Calculated properties

BeHg3Te4 (P-43m, cubic) by r2SCAN+SOC => enthalpy of formation -0.26 eV per atom
CuZr2N (R3m) by r²SCAN => mean atomic volume 15.5 Å³ per atom
AlW (P4/nmm, tetragonal) by AM05 => mean atomic volume 15.1 Å³ per atom
CuInSn (P4/nmm, tetragonal) by GGA-PBEsol (remark: without LO-TO splitting) => highest phonon wavenumber at q = 0 (without LO–TO splitting) 169 cm^-1
Be5HgS3Se3 (P3m1, trigonal) by r²SCAN => calculated VBM–CBM gap 1.64 eV
Sr2SH2 (I4/mmm) by HSE => calculated VBM–CBM gap 3.59 eV
AgBr5ClNa2Tl (P1, triclinic) by GGA-PBEsol => isotropic aggregate VS 1.193 km/s, Debye temperature (elastic) 131.8 K
Si2TiW (P4mm, tetragonal) by HSE => calculated VBM–CBM gap 0.00 eV
GaAl3As3Sb (P3m1), +2.4% biaxial strain in the (0001) plane, other dimensions held by r²SCAN (remark: without LO-TO splitting) => highest phonon wavenumber at q = 0 (without LO–TO splitting) 360 cm^-1
AlC2Mo2Ti MAX phase by PET-OMAD-S (machine-learned potential) => enthalpy of formation -0.54 eV per atom
Ag5Sr (P6/mmm, hexagonal) by HISS => density of states N(E) averaged over approximately EF ± 0.2 eV 0.370 states/eV per atom
F4InTl3 (I4mm, tetragonal) by r2SCAN+rVV10 => harmonic average of the effective mass of holes over crystal directions 1.628 m_0, maximum phonon frequency at Γ (simulation cell) 302.3 cm^-1